First-principles data

lone indium atom on a free-standing one-layer 1T-HfSe2 membrane with two Se vacancies, one in each face and as near each other as possible, in its adsorbed configuration | r2SCAN+rVV10 | shortest In-Se distance 3.22 Å